Computed values

1. TiWRh2 (1 1 0) [P4/mmm, #123], film thickness 5.9 Å: PBEsol work function φ 4.5 eV
2. B20 NiSi [P213], (001) surface, 8.9 Å film: PBEsol surface energy 1.1 J m⁻²
3. CrMnTe2 (11-20) [P-3m1, #164], film thickness 4.1 Å: PBEsol ⟨dNN⟩ 2.675 Å, z_max − z_min of the slab's atomic positions 2.790 Å, smallest interatomic separation 2.670 Å
4. HfSn2GeO8 [Pmmm]: PBEsol conduction-band effective mass 0.25 m_e
5. Na2LiGa3S3Se3 [P31m, #157]: PBE enthalpy of formation -0.8 eV atom⁻¹
6. corundum-type In2O3 (0001) [R-3c, #167], film thickness 7.4 Å: HSE06@PBE EA 4.9 eV [lab value: In2O3 (Ia-3): electron affinity = 4.5 eV]
7. EuZn2Ge2 [P4/nmm, #129]: PBE density of states N(E) averaged over approximately EF ± 0.4 eV 0.650 states/eV per atom, spin polarization near the Fermi level 67.82 %, largest on-site spin moment 6.556 Bohr magnetons
8. 3R-GaSe, neutral Ga-site vacancy (V_Ga) (site 1 of 2), biaxially strained by +2% in the (0001) plane, supercell of 28 atoms, selenium-rich: PBE+D3(BJ) defect formation enthalpy ΔHf 1.5 eV